[rev-vdW-DF2//r2SCAN+rVV10] β-Si3N4(0001) slab capped with 6.0 NH2/nm² and 6.0 NH/nm², etch step (*N)2GeF2 + HCl(g) → (*N)GeClF2 + *NH (HCl breaking the Ge-N back bond; once the site has reacted with 1 HF; Ge in place of the reacting Si atom; the site also has a dative bond to *NH2), 1.50 nm² cell (remark: not checked against measurements; other bonds change too): reaction energy at the most favourable site found (product relative to separated reactants) = -0.85 eV
[optB88-vdW//rev-vdW-DF2] dissociation of Al(acac)* into Al* and acac* on Co(0001), acac: acetylacetonate (remark: this method puts whole depositions too far uphill): energy of reaction with all species adsorbed separately = 1.45 eV
[optB88-vdW//rev-vdW-DF2] the reaction Ti(N(CH3)2)* → Ti* + N(CH3)2* on Si-terminated C49-TiSi2(021) (axes a < c < b) (remark: this method puts whole depositions too far uphill): energy of reaction with all species adsorbed separately = 0.30 eV
[r2SCAN+rVV10//rev-vdW-DF2] surface reaction CHCHCCH2O* + O* ⟶ CHCHCCHO* + OH* on the Ru(10-15) slab (remark: not checked against measurements): energy of reaction with all species adsorbed separately = -0.08 eV
[r2SCAN+rVV10//rev-vdW-DF2] the reaction CH3NC(CH3)NCH* → CH2NC(CH3)NCH* + H* on Al/Co-terminated CoAl(110) (remark: not checked against measurements; the slab's lower magnetic state isn't used): energy of reaction with all species adsorbed separately = -0.35 eV
[rev-vdW-DF2//r2SCAN+rVV10] amorphous Al2O3 film surface with an areal OH density of 7.2/nm², reaction [C3H4F3S]* + MoCl5 → Cl* + [C3H4F3S]MoCl4 at a full inhibitor layer of CF3C2H4SH (bound by CF3C2H4SH + OH* → C3H4SF3* + H2O; 2.7 per nm²), 1.11 nm² cell (remark: not checked against measurements; one patch of a glass that a learned potential made; the slab has a lower form): reaction energy from the separated reactants to the separated products = -0.60 eV
[RPBE//rev-vdW-DF2] the reaction Ir(EtCp)(CO)2* + O* → Ir(cyclo[C(CHCH3)CHCHCHCH])(CO)2* + OH* on Ir(111) (remark: this method puts whole depositions too far uphill): energy of reaction with all species adsorbed separately = -0.24 eV
[optB88-vdW//rev-vdW-DF2] transformation of surface-bound Ta(CH3O)3(NH3) into surface-bound Ta(CH3OH)(CH3O)2(NH2) on the nitrogen-terminated (10-11) face of epsilon-TaN (remark: this method puts whole depositions too far uphill): energy of reaction with all species adsorbed separately = 0.51 eV